According to PET-OMAD-S (machine-learned potential), Pd8Sn3PbGe4 [Cm] has a polycrystalline shear modulus in the Voigt-Reuss-Hill approximation of 37.60 GPa, a Young's modulus (Voigt–Reuss–Hill average) of 102.2 GPa, a largest normal-mode wavenumber at the simulation cell's Brillouin-zone center of 229.2 cm-1, a mixing enthalpy with respect to Pmn21 Pd2SnGe and Pmn21 Pd2PbGe of 1.883 meV atom⁻¹, a Voigt-Reuss-Hill Poisson ratio ν_VRH of 0.359 and a polycrystalline longitudinal elastic wave velocity vl of 4.114 km s⁻¹.
At the PET-OMat-S (machine-learned potential) level, PtNiGeSi [No. 11] shows a polycrystalline shear modulus in the Voigt-Reuss-Hill approximation of 57.03 GPa and a Young's modulus (Voigt–Reuss–Hill average) of 150.9 GPa.
At the PET-OMAD-S (machine-learned potential) level, AgGaSeTe [No. 156] shows a polycrystalline shear modulus in the Voigt-Reuss-Hill approximation of 13.16 GPa, a Young's modulus (Voigt–Reuss–Hill average) of 37.04 GPa, an elastic stiffness coefficient c11 of 80.64 GPa, an elastic stiffness coefficient c12 of 56.59 GPa, an elastic stiffness coefficient c13 of 55.34 GPa and an elastic stiffness coefficient c33 of 104.0 GPa.
At the PET-OMAD-S (machine-learned potential) level, CaMgC2N4 [No. 12] shows a polycrystalline shear modulus in the Voigt-Reuss-Hill approximation of 23.44 GPa and a Young's modulus (Voigt–Reuss–Hill average) of 64.40 GPa.
According to PET-OMat-S (machine-learned potential), ZrWGa6 [No. 12] has a polycrystalline shear modulus in the Voigt-Reuss-Hill approximation of 66.87 GPa and a Young's modulus (Voigt–Reuss–Hill average) of 167.2 GPa.
According to PET-OMAD-S (machine-learned potential), Ca2AuN [No. 63] has a polycrystalline shear modulus in the Voigt-Reuss-Hill approximation of 34.88 GPa, a Young's modulus (Voigt–Reuss–Hill average) of 88.12 GPa, a Voigt-Reuss-Hill Poisson ratio ν_VRH of 0.263, a polycrystalline longitudinal elastic wave velocity vl of 4.141 km s⁻¹, a speed of sound (shear waves, polycrystal) of 2.347 km s⁻¹ and a Debye temperature from elastic wave velocities of 290.8 K.
According to r²SCAN, Cd4SO3 [Pm-3m] has a polycrystalline shear modulus in the Voigt-Reuss-Hill approximation of 48.44 GPa, a Young's modulus (Voigt–Reuss–Hill average) of 128.3 GPa, a Voigt-Reuss-Hill Poisson ratio ν_VRH of 0.324, a polycrystalline longitudinal elastic wave velocity vl of 5.016 km s⁻¹, a speed of sound (shear waves, polycrystal) of 2.560 km s⁻¹ and a Debye temperature from elastic wave velocities of 347.2 K.
In the lab, CdGeAs2 (I-42d) shows a shear modulus of 28 GPa, a Young's modulus of 76 GPa, a C11 of 98 GPa (single crystal), a C12 of 59.6 GPa (tetragonal, single crystal, 298 K), a C13 of 59.6 GPa (single crystal) and a C33 of 83.4 GPa (tetragonal, single crystal, 298 K). At the PBEsol level, chalcopyrite cadmium germanium arsenide shows a polycrystalline shear modulus in the Voigt-Reuss-Hill approximation of 28.99 GPa, a Young's modulus (Voigt–Reuss–Hill average) of 75.23 GPa, an elastic stiffness coefficient c11 of 90.23 GPa, an elastic stiffness coefficient c12 of 48.64 GPa, an elastic stiffness coefficient c13 of 49.47 GPa and an elastic stiffness coefficient c33 of 81.86 GPa.
When Ag (Fm-3m) is measured, the shear modulus is 30 GPa (bulk), the Young's modulus is 83 GPa (fcc), the C11 is 122 GPa (fcc), the C12 is 91.5 GPa (single crystal, 293 K, ultrasonic) and the C44 is 45.4 GPa (fcc, single crystal, 298 K, adiabatic). According to EAM (force field), fcc silver has a polycrystalline shear modulus in the Voigt-Reuss-Hill approximation of 29.87 GPa, a Young's modulus (Voigt–Reuss–Hill average) of 81.79 GPa, an elastic stiffness coefficient c11 of 124.8 GPa, an elastic stiffness coefficient c12 of 93.83 GPa and an elastic stiffness coefficient c44 of 46.29 GPa.
According to PET-OMat-S (machine-learned potential), Lu3ScOs8 [No. 156] has a polycrystalline shear modulus in the Voigt-Reuss-Hill approximation of 59.19 GPa, a Young's modulus (Voigt–Reuss–Hill average) of 162.9 GPa, a largest normal-mode wavenumber at the simulation cell's Brillouin-zone center of 229.6 cm-1, a mixing enthalpy with respect to P63/mmc LuOs2 and P63/mmc ScOs2 of 0.424 meV atom⁻¹, a Voigt-Reuss-Hill Poisson ratio ν_VRH of 0.376 and a polycrystalline longitudinal elastic wave velocity vl of 4.240 km s⁻¹.
At the r²SCAN+D3(BJ)-ATM level, Mg2CdZn3O6 [No. 157] shows a polycrystalline shear modulus in the Voigt-Reuss-Hill approximation of 39.31 GPa, a Young's modulus (Voigt–Reuss–Hill average) of 107.5 GPa, a largest normal-mode wavenumber at the simulation cell's Brillouin-zone center of 606.4 cm-1, a mixing enthalpy with respect to P3m1 CdZnO2 and P3m1 MgZnO2 of -12.41 meV atom⁻¹, a Voigt-Reuss-Hill Poisson ratio ν_VRH of 0.367 and a polycrystalline longitudinal elastic wave velocity vl of 6.077 km s⁻¹.
According to SevenNet-l3i5 (machine-learned potential), Cd3SSeTe [No. 8] has a polycrystalline shear modulus in the Voigt-Reuss-Hill approximation of 13.68 GPa, a Young's modulus (Voigt–Reuss–Hill average) of 37.16 GPa, a Voigt-Reuss-Hill Poisson ratio ν_VRH of 0.358, a polycrystalline longitudinal elastic wave velocity vl of 3.443 km s⁻¹, a speed of sound (shear waves, polycrystal) of 1.619 km s⁻¹ and a Debye temperature from elastic wave velocities of 173.6 K.
According to MACE-MPA-0 (machine-learned potential), Sn5Pb3S2Se2Te4 [P1] has a polycrystalline shear modulus in the Voigt-Reuss-Hill approximation of 14.81 GPa, a Young's modulus (Voigt–Reuss–Hill average) of 38.16 GPa, a largest normal-mode wavenumber at the simulation cell's Brillouin-zone center of 167.8 cm-1, a mixing enthalpy with respect to C2/m Pb4SSeTe2 and C2/m Sn4SSeTe2 of 1.828 meV atom⁻¹, a Voigt-Reuss-Hill Poisson ratio ν_VRH of 0.288 and a polycrystalline longitudinal elastic wave velocity vl of 2.761 km s⁻¹.
At the MACE-MPA-0 (machine-learned potential) level, Cs2Zn2B2As3PO16 [No. 1] shows a polycrystalline shear modulus in the Voigt-Reuss-Hill approximation of 13.61 GPa, a Young's modulus (Voigt–Reuss–Hill average) of 34.39 GPa, a largest normal-mode wavenumber at the simulation cell's Brillouin-zone center of 1084 cm-1, a mixing enthalpy with respect to P-1 CsZnBP2O8 and P-1 CsZnBAs2O8 of 1.431 meV atom⁻¹, a Voigt-Reuss-Hill Poisson ratio ν_VRH of 0.264 and a polycrystalline longitudinal elastic wave velocity vl of 3.409 km s⁻¹.
At the SevenNet-l3i5 (machine-learned potential) level, Ta2Nb4HgSn [No. 6] shows a polycrystalline shear modulus in the Voigt-Reuss-Hill approximation of 38.84 GPa, a Young's modulus (Voigt–Reuss–Hill average) of 108.4 GPa, a largest normal-mode wavenumber at the simulation cell's Brillouin-zone center of 194.0 cm-1, a mixing enthalpy with respect to Pm-3 Nb6HgSn and Pm-3 Ta6HgSn of -4.857 meV atom⁻¹, a Voigt-Reuss-Hill Poisson ratio ν_VRH of 0.395 and a polycrystalline longitudinal elastic wave velocity vl of 4.405 km s⁻¹.
According to PET-MAD-S 1.6 (machine-learned potential), Sc3In2N5 [No. 12] has a polycrystalline shear modulus in the Voigt-Reuss-Hill approximation of 122.8 GPa, a Young's modulus (Voigt–Reuss–Hill average) of 305.2 GPa, a Voigt-Reuss-Hill Poisson ratio ν_VRH of 0.243, a polycrystalline longitudinal elastic wave velocity vl of 7.697 km s⁻¹, a speed of sound (shear waves, polycrystal) of 4.484 km s⁻¹ and a Debye temperature from elastic wave velocities of 650.1 K.
At the SevenNet-l3i5 (machine-learned potential) level, BaSr2CdFe2O6 [Cm] shows a polycrystalline shear modulus in the Voigt-Reuss-Hill approximation of 42.10 GPa, a Young's modulus (Voigt–Reuss–Hill average) of 107.6 GPa, a largest normal-mode wavenumber at the simulation cell's Brillouin-zone center of 491.2 cm-1, a mixing enthalpy with respect to C2/m Sr3CdFe2O6 and C2/m Ba3CdFe2O6 of 8.289 meV atom⁻¹, a Voigt-Reuss-Hill Poisson ratio ν_VRH of 0.278 and a polycrystalline longitudinal elastic wave velocity vl of 4.928 km s⁻¹.
According to EAM (force field), Fe2CoPt3Ni2 [No. 160] has a polycrystalline shear modulus in the Voigt-Reuss-Hill approximation of 52.74 GPa, a Young's modulus (Voigt–Reuss–Hill average) of 143.8 GPa, an elastic stiffness coefficient c11 of 272.0 GPa, an elastic stiffness coefficient c12 of 145.3 GPa, an elastic stiffness coefficient c13 of 117.8 GPa and an elastic stiffness coefficient c33 of 275.6 GPa.
According to SevenNet-0 (machine-learned potential), MgCd4HgSe4S2 [No. 8] has a polycrystalline shear modulus in the Voigt-Reuss-Hill approximation of 14.21 GPa, a Young's modulus (Voigt–Reuss–Hill average) of 38.66 GPa, a largest normal-mode wavenumber at the simulation cell's Brillouin-zone center of 262.2 cm-1, a mixing enthalpy with respect to Cm MgCd4HgSe6 and Cm MgCd4HgS6 of 12.09 meV atom⁻¹, a Voigt-Reuss-Hill Poisson ratio ν_VRH of 0.360 and a polycrystalline longitudinal elastic wave velocity vl of 3.554 km s⁻¹.
As measured, Mn (A12, I-43m) has a Poisson's ratio of 0.236. As measured, Mn (cubic) has a Young's modulus of 201 GPa. As measured, Mn (α, cubic, I-43m) has a shear modulus of 78 GPa. At the PET-OMat-S (machine-learned potential) level, manganese [No. 225] shows a polycrystalline shear modulus in the Voigt-Reuss-Hill approximation of 60.37 GPa, a Young's modulus (Voigt–Reuss–Hill average) of 142.9 GPa, an elastic stiffness coefficient c11 of 96.37 GPa, an elastic stiffness coefficient c12 of 64.56 GPa, an elastic stiffness coefficient c44 of 134.4 GPa and a Voigt-Reuss-Hill Poisson ratio ν_VRH of 0.183.
At the MACE-MPA-0 (machine-learned potential) level, Ta3Si2Ge4 [No. 5] shows a polycrystalline shear modulus in the Voigt-Reuss-Hill approximation of 129.5 GPa, a Young's modulus (Voigt–Reuss–Hill average) of 319.9 GPa, a largest normal-mode wavenumber at the simulation cell's Brillouin-zone center of 327.9 cm-1 and a mixing enthalpy with respect to P6222 TaSi2 and P6222 TaGe2 of 22.12 meV atom⁻¹.
At the PET-OMat-S (machine-learned potential) level, Pd3PtGe2Si2 [No. 6] shows a polycrystalline shear modulus in the Voigt-Reuss-Hill approximation of 48.04 GPa, a Young's modulus (Voigt–Reuss–Hill average) of 129.2 GPa, a largest normal-mode wavenumber at the simulation cell's Brillouin-zone center of 350.3 cm-1 and a mixing enthalpy with respect to Pmn21 Pt2GeSi and Pmn21 Pd2GeSi of -1.486 meV atom⁻¹.
According to SevenNet-l3i5 (machine-learned potential), Hf3Ge2SiN8 [No. 12] has a polycrystalline shear modulus in the Voigt-Reuss-Hill approximation of 69.69 GPa, a Young's modulus (Voigt–Reuss–Hill average) of 187.5 GPa, a largest normal-mode wavenumber at the simulation cell's Brillouin-zone center of 800.4 cm-1, a Voigt-Reuss-Hill Poisson ratio ν_VRH of 0.345, a polycrystalline longitudinal elastic wave velocity vl of 5.923 km s⁻¹ and a speed of sound (shear waves, polycrystal) of 2.879 km s⁻¹.
At the PBEsol level, In3GaAs2Sb2 [No. 8] shows a polycrystalline shear modulus in the Voigt-Reuss-Hill approximation of 25.22 GPa, a Young's modulus (Voigt–Reuss–Hill average) of 65.11 GPa, a Voigt-Reuss-Hill Poisson ratio ν_VRH of 0.291, a Vickers hardness HV from an empirical formula of 3.808 GPa, a polycrystalline longitudinal elastic wave velocity vl of 3.892 km s⁻¹ and a speed of sound (shear waves, polycrystal) of 2.113 km s⁻¹.